Calculated properties

ZrPtSSe$_{3}$ (space group Pm); LAK; calculated largest gap near E$_{F}$: 0.596 eV; calculated HOMO-LUMO gap: 0.596 eV
ZrFeSb(11$\bar{2}$0) surface (space group P6$_{3}$mc), 10.8 Å film; DFT-r2SCAN; average distance from each atom to its closest neighbor: 2.657 angstrom; film thickness t from the outermost nuclear positions: 9.129 angstrom; minimum atomic pair distance r$_{min}$: 2.596 angstrom
SrAu$_{6}$Ga$_{4}$ (space group P$\bar{6}$m2), point defect In$_{\mathrm{Ga}}$ (9-fold site), 1 in 12; DFT-r2SCAN; DOS near E$_{F}$ (about ±0.4 eV): 0.322 states/eV per atom
Y$_{2}$Pt$_{2}$In$_{3}$ (space group C2/m); MVS; calculated electronic band gap: 0.00 eV
Sn$_{2}$PtSe$_{6}$ (space group C2/m); rVV10; lowest zone-center optical phonon frequency (negative if imaginary): 51.22 cm⁻¹
In$_{3}$GaAs$_{4}$ (space group P3m1), point defect Ge$_{\mathrm{Ga}}$, 1 in 4; HSE03 (remark: doubtful); net spin magnetisation per cell: 0.000 μ_B; maximum local spin moment: 0.000 μ_B
Cs$_{2}$NaCrF$_{6}$(110) surface (space group Fm$\bar{3}$m), 6.1 Å film; DFT-HSE06; magnetization M: 0.30 μ_B/atom
Sr$_{4}$PSe$_{2}$ (space group P2$_{1}$/m), point defect C$_{\mathrm{P}}$, 1 in 4; DFT-HSE06; substitution energy: 4.55 eV